Computed values

We ran DD-PBE0 on the fluorine-on-oxygen substitutional defect in amorphous indium-gallium-zinc oxide (In:Ga:Zn molar ratio of 2:1:3) (mean over sites, EF = E_CBM, vs. ½F₂ and ½O₂) (remark: a learned potential made the glass; not checked against measurements) and found that its formation energy in charge state +1 is -0.86 eV. When the germanium-nitrogen pair (Ge_La–N_O) in hexagonal La₂O₃ (#164) (charge +2, at a 4-fold site of O, C1 symmetry, local vibrational mode: the 2nd highest of 3 found about its light atoms) is calculated with PBEsol at r2SCAN's lattice (remark: its lab check passed, but had no case like this; further local modes may be missing), the mode frequency (harmonic) is 647 cm⁻¹. We ran a mean-field microkinetic model on r2SCAN+rVV10//rev-vdW-DF2 (worse than guessing on published processes) on thermal ALD of ruthenium on (0001)-oriented ruthenium by sequential exposure to Ru(acac)2(CO)₂ and H₂ (doses: 10 Pa for 2 s then 100 Pa for 10 s, with 5 s purges, acac: acetylacetonate) (remark: this model missed its lab check; the model has no sink for the precursor's carbon, so any that stays limits growth; no sign that the precursor is stable) and found that its maximum deposition temperature within the ALD window, scanned from 50 to 400 °C is 400 °C. When the nitrogen-oxygen pair (N_Si–Oᵢ) in Si (most stable geometry for each charge state) is calculated with r²SCAN, the (-1/0) charge transition level above the VBM is 0.72 eV, the shift per unit pressure of the (0/-1) defect level measured from the valence band edge, ET − EV is -17 meV/GPa and the rate of change with pressure of EC − ET for the (0/-1) level is 0 meV/GPa. We ran scalar-relativistic r2SCAN on a pair of neutral P and Cl atoms in vacuum (lowest electronic state found, unrestricted calculation) and found that its Nα − Nβ at R = 0.15 Å is 0.00, its Nα − Nβ at R = 0.2 Å is 0.00, its Nα − Nβ at R = 0.25 Å is 0.00, its Nα − Nβ at R = 0.3 Å is 0.00, its Nα − Nβ at R = 0.35 Å is 0.00 and its Nα − Nβ at R = 0.8 Å is 2. We ran GGA-PBEsol on polar orthorhombic (Pca21) HfO₂ with La on 6.25% of the cation sites and Nb on 6.25% of the cation sites (σ = 0, single SQS configuration, Hf₂₈La₂Nb₂O₆₄) (remark: not checked against measurements) and found that its lattice parameter a is 5.252 angstrom, its lattice parameter b is 5.056 angstrom and its c-axis lattice parameter is 5.077 angstrom. When hydrolysis of the Si–N bond in the SiBN cluster model Si(NH₂)₃-NHBH₂ by H2O in aqueous solution (associative mechanism in pure water, 3 extra explicit H2O, alternative to the lowest-energy path found) is calculated with PBE0-D3(BJ)/SMD//B3LYP-D4 (remark: this method missed its lab check; ωB97M-V's Si-N barriers are far below those from measured etch rates), the effective activation Gibbs energy at 25 °C (maximum rise above the lowest preceding minimum, reactants included) is 102.0 kJ mol⁻¹. When Cl loss from cyclo[CH(SiCl₃)CHCHCHCH]* to the surface, giving cyclo[CH(SiCl₂)CHCHCHCH]* + Cl*, on Co/Si-terminated CoSi(100) is calculated with optB88-vdW//rev-vdW-DF2 (remark: not checked against measurements), the ΔE_rxn (species adsorbed separately) is -1.07 eV. When interfacial Si at coincident Cu(111)/3C-SiC(1̄1̄1̄) (C-terminated) (one impurity atom per 0.72 nm², near-coincidence match of 13:9 surface cells, in-plane rotation 13.9°, misfit accommodated by straining SiC -1.4% and -1.4%) is calculated with GGA-PBEsol (remark: the same calculation in r2SCAN missed its lab check; an idealized interface, with no sites tried inside the SiC), the Rice-Wang ΔW_sep per solute, solute retained on the cleaved Cu surface (< 0 embrittling) is 0.18 eV. We ran HSE on Al on Zn's site next to interstitial O in InGaZnO4 (P2/m) (with its cations ordered, in its lowest form at each charge) (remark: not checked against measurements) and found that its minimum eigenvalue of the elastic dipole tensor P(q = -1), electron chemical potential at the VBM (positive for a defect that expands the host) is -0.5 eV, its intermediate principal value of the elastic dipole tensor (positive = expansive) for charge state -1, Fermi level at the VBM is 11.3 eV and its highest elastic dipole principal value for the defect with charge -1, Fermi level at the top of the valence band (expansion positive) is 13.3 eV. We ran LAK on r2SCAN geometries on an H atom (neighbours In at 1.80 Å (which has 4 O), In at 2.10 Å (5 O); nearest O at 2.54 and 2.78 Å) at an O vacancy holding two H (charge 0; as two H on metals; the missing O was bonded to 2 In and 1 Zn; nearest metals Zn at 1.9 Å, In at 2.0 Å, In at 2.1 Å, In at 3.1 Å and In at 3.4 Å) in amorphous In-Zn-O with In:Zn = 1:1 (remark: such values missed their lab check, which had only other elements; a learned potential made the glass; includes a lasting rearrangement of the glass) and found that its electric quadrupole coupling constant C_Q of the ²H nucleus is 0.066 MHz and its η (EFG) is 0.07. We ran r²SCAN on Au dissolved in NiSi (#62) (element-rich limits at μi = μi(pure element) or where a vacancy formation energy reaches zero, other compounds neglected) (remark: not checked against measurements) and found that its equilibrium Ea for interstitial diffusion from the ground-state site, Ni-rich is 4.06 eV and its equilibrium Ea for interstitial diffusion from the ground-state site, Si-rich is 3.81 eV. When a Cl atom (bonded to In) of intact adsorbed InCl3 on bare CoSi₂(111) slab whose topmost trilayer is Si–Co–Si (adsorbate coverage of 0.91 per nm²) is calculated with PBEsol ΔSCF on r2SCAN+rVV10 geometries (remark: its lab check passed, but had no case like this; at best metastable, as a reacted form is lower; a charge-transfer final state, so the main line may lie higher), the Fermi-referenced Cl 2p3/2 XPS binding energy calibrated to a single measured peak is 198.27 eV. We ran HSE on a native zirconium interstitial (Zrᵢ) in baddeleyite (ZrO₂) (charge +1, spin 1/2, about C1 symmetry, nucleus: Zr with 7 O at 2.13 to 2.29 Å and 1 Zr at 2.76 Å, 2.76 Å from the atom with the most spin) (remark: not checked against measurements) and found that its CQ(⁹¹Zr) is 26.1 MHz and its quadrupole asymmetry parameter is 0.85. When gaseous SiClI (name: chloroiodosilylene) is calculated with binary-encounter-Bethe (BEB) theory on Hartree-Fock orbitals with an ωB97M-V threshold (remark: not checked against measurements), the maximum total electron-impact ionization cross section is 11.7 Å² and the position of the maximum in the electron ionisation cross-section is 58 eV. When an O atom (bonded to 4 In; 2.59 Å from the defect) at interstitial H (charge -1; as H on metal; nearest metals In at 1.8 Å, In at 2.0 Å, In at 2.5 Å, In at 3.3 Å and In at 3.7 Å) in amorphous In₂O₃ (a-In₂O₃) is calculated with r²SCAN (remark: not checked against measurements; a learned potential made the glass; usually not the lowest form at this charge; without the cell's charged background, about 0.2 eV higher per unit of positive charge; with the core hole its sign may differ), the initial-state ΔBE(O 1s) vs. the O mean in the defect-free film is 0.46 eV and the defect-induced initial-state shift in the O 1s binding energy of the same atom is -0.20 eV.